compound, symmetry, functional, incompressibility [GPa], expt.
trigonal TiSSe, "P3m1, trigonal", PBE+D3(BJ), 42, -
rhombohedral Ga5AlP3Sb3, "R3, rhombohedral", PET-OMat-S (machine-learned potential), 56, -
trigonal YAl2N3, "P-3m1, trigonal", GGA-PBE, 200, -
HfS2, P63mc, SevenNet-l3i5+D3(BJ) (machine-learned potential), 42, HfS2 (P-3m1): bulk modulus = 31.9 GPa